Calculated properties

r2SCAN meta-GGA predicts that orthorhombic Ba2BiVO6 (No. 36) has an εs of 12. When Ba2BiVO6 (monoclinic) is measured, the static permittivity is 25 (ceramic, 298 K, approximate value).
r2SCAN meta-GGA gives monoclinic RuAsTe (No. 14) an εs of 26.
HSE06 hybrid DFT gives monoclinic HgWO4 (No. 15) an εs of 11.
r2SCAN meta-GGA gives BeB2Se4 (I-4) an εs of 8.
r2SCAN meta-GGA gives cubic CdZrF6 (No. 225) an εs of 6.
r²SCAN+rVV10 predicts that monoclinic BiO(IO3) (No. 14) has an εs of 28.
r²SCAN+rVV10 predicts that hexagonal Ba2CdCl6 (No. 189) has an εs of 12.
r2SCAN meta-GGA predicts that wolframite-type ScTaO4 (P2/c) has an εs of 22.